Simulation summary

tetradymite (Bi2Te2S) | vdW-DF3-opt2 | magnetic moment 0.00 μB/atom
V8NH2 (C2/m), (100) surface | r2SCAN meta-GGA | electron work function 4.33 eV
Mg16Cr7PN24 (Pm, no. 6) | r2SCAN meta-GGA | formation energy -0.89 eV atom⁻¹
pyrochlore Bi2Sn2O7 | r2SCAN with spin-orbit coupling | r2SCAN+SOC band gap 2.69 eV; vs experiment: Bi2Sn2O7 (phase not stated): optical gap 2.75 eV (Tauc plot, hydrothermal powder, UV-vis diffuse reflectance)
MgV3O9 (C2/c, no. 15) | r2SCAN meta-GGA | modulus of elasticity in shear 18 GPa | tensile modulus 44 GPa
Zr4InC3 (P63/mmc) | r2SCAN meta-GGA | magnetic moment 0.00 μB/atom
CoTcSb2O6 (C2/c) | r2SCAN+U | ρ 6.39 g/cc | E_hull (compound itself excluded from the hull) 110 meV/atom
Y3FeGe3(001) slab (C2/m, no. 12) | r2SCAN meta-GGA | surface energy σ 1.14 J m⁻²